Calculated properties

| formula | space group | experiment | theory | remark | formation energy [eV/atom] |
|---|---|---|---|---|---|
| wurtzite gallium phosphide | P6_3mc | GaP (zincblende, F-43m): formation enthalpy -0.5193 eV/atom (298 K) | DFT-PBEsol | - | -0.4 |
| orthorhombic ordered CaZn2Al0.5Ga1.5 | C222 | - | optB86b-vdW | doubtful: it includes the strain energy of another functional's geometry | -0.3 |
| rhombohedral Na2TlBiI6 | R3 | - | vdW-DF-C09 | doubtful: it includes the strain energy of another functional's geometry | -1.2 |
| trigonal Sc2H2ClBr3 | P3m1 | - | r²SCAN+D3(BJ) | - | -1.7 |
| monoclinic SnSi2Ge2O9 | C2 | - | hybrid DFT (HSE06) | - | -2.1 |
| Cu2VS4 | P-42m | - | DFT (LDA) | - | -0.6 |
| tetragonal LaZr2Ga2 | I4/mmm | - | DFT (r2SCAN) | - | -0.5 |
| monoclinic ordered MgSn0.5Ge0.5AsP | C2 | - | SCAN+rVV10 | - | -0.3 |
| In2Al3As2Sb3 | R3m | - | DFT-PBEsol | - | -0.2 |
| Ga5P3AsSb | R3m | - | r²SCAN+D4 | - | -0.4 |
| trigonal B2Al4AsSb5 | P3m1 | - | mBEEF | - | 0.0 |
| hexagonal CaCdNH | P6_3mc | - | MS-B86bl | - | -0.2 |
| Zr4AgZn | P4/mmm | - | DFT (LDA) | doubtful: it includes the strain energy of another functional's geometry | -0.1 |
| MgZn3Se4 | Amm2 | - | DFT (LDA) | - | -0.7 |
| tetragonal La2RhAuC | P4/mmm | - | vdW-DF2 | - | -0.7 |
| orthorhombic Hg3STe2 | Cmc2_1 | - | DFT-PBEsol | - | -0.2 |
| tetragonal CaZrPt2Al | I-4m2 | - | DFT-PBEsol | - | -0.9 |
| Nb3RuN4 | P-3m1 | - | hybrid DFT (HSE06) | - | -0.7 |
| AuBe5-type HfNi5 | - | - | DFT-PBEsol | - | -0.4 |
| tetragonal Zn2GeSe4 | I-42m | - | DFT (LDA) | - | -0.5 |
| tetragonal In2GaBi3 | I-4m2 | - | DFT (r2SCAN) | - | 0.0 |
| monoclinic AgAl6 | C2/m | - | hybrid DFT (HSE06) | - | 0.0 |
| rhombohedral CaLuSeS | R3m | - | hybrid DFT (HSE06) | - | -2.0 |
| Ca4ZnIn | P4/mmm | - | hybrid DFT (HSE06) | doubtful: it includes the strain energy of another functional's geometry | -0.2 |